Calculated properties

crystal & space group & functional & energy of formation [eV per atom] \\
\hline
HfBeGa2 & P4/mmm & DFT (PBEsol) & -0.35 \\